| Formula | System | Method | Remark | Charge state stable throughout the band gap of amorphous In₃GaZn₂O₈ [e] |
|---|---|---|---|---|
| an O vacancy near the interface of amorphous Al2O3 on amorphous In3GaZn2O8 | 3.9 Å into the amorphous In3GaZn2O8 from interface 1, at a site bonded to 1 Ga + 2 In + 1 Zn | TASK | one site in one model; shallow levels aren't counted; the defect moves or rebonds away from this site; a lower structure may be missing | 2 |
| H interstitial near the amorphous HfO₂/amorphous In₃GaZn₂O₈ interface | 3.6 Å deep in the amorphous In₃GaZn₂O₈ measured from interface #2, number of bonds: 1 to O for charge +1 e, 1 to Ga and 1 to In for charge -1 e | HSE06 | one site in one model; shallow levels aren't counted | 1 |